DFT results

crystal, system, functional, remark, result
the reaction Ir(acac)(CO)2* → Ir(acac)(CO)* + CO* on Ir(111) precovered with 7.4 O per nm², "1.61 nm² cell, acac: acetylacetonate", RPBE//rev-vdW-DF2, "the reactant is unbound in this method, so this means little", activation energy from the adsorbed reactant 0.42 eV
HCOOH(ads) → COOH(ads) + H(ads) on the Rh(100) surface, -, RPBE//rev-vdW-DF2, -, activation energy from the adsorbed reactant 0.56 eV; transition-state energy relative to the gas-phase reactant 0.39 eV